PET-OMAD-S (machine-learned potential) run on AgCuCd (Imma, #74) finished: volume = 16.3 Å³/atom
HSE06 run on In3GaN4 (P3m1, #156), neutral In vacancy (V_{In}) (site 2 of 3), supercell of 32 atoms finished: total magnetic moment per cell = 3 μB, largest single-site spin moment (m_max) = 0.579 μB
PBE+D3(BJ) run on Ba2SrSn3O9 (P-3m1) finished: me* = 0.12 m_e
PBE0@PBE run on InTe, nanosheet finished: ionization potential (IP) = 6.06 eV